Task: estimate the PBEsol result for a neutral Sb-on-In antisite (site 4 of 4) in CdIn4Sb4Se [Cm] (30-atom cell).
Answer: mean outward shift of the defect site's first shell of neighbours 0.125 Å and largest shift of a host atom 0.185 Å

Task: estimate the TASK result for HfSe(100) [I4₁md] (5.3 Å thin film).
Answer: work function 3.85 eV

Q: What does PET-OMat-S (machine-learned potential) give for an Au_Ge center in GeClBr [Pmn2₁] (sublattice concentration 1/8) (remark: doubtful: it includes the strain energy of another functional's geometry)?
A: The substitution energy is 1.57 eV.

Task: estimate the PBEsol result for a neutral Ir_Si center (site 2 of 2) in SrCaIr₂Si₂ [P4mm] (24-atom supercell, referenced to the pure elements).
Answer: formation energy 2.59 eV

Q: What does rMS-RPBEl give for Sc₆P₃Sb₂Bi [C2/m]?
A: The density of states within about 0.4 eV of the Fermi level is 0.263 states/eV per atom.

Q: What does r2SCAN+rVV10 give for a Sb_S center (next to 4 Zn) in Mg₃Zn₄S₂Se₅ [R3m] (sublattice concentration 1/6) (remark: doubtful: it includes the strain energy of another functional's geometry)?
A: The substitution energy is 2.90 eV.

Q: What does r2SCAN give for an As_P center in Zn₄P₆N₁₂O [I4̄3m] (sublattice concentration 1/12)?
A: The lattice constant a is 8.055 Å, the mean distance from the doped site to its 4 nearest neighbours is 1.758 Å and the change in volume per atom is 1.191 %.

Task: estimate the PET-OMat-S (machine-learned potential) result for Sc₂Ni₃Si(101̄0) [P6₃/mmc] (12.8 Å thin film).
Answer: surface energy 1.68 J/m²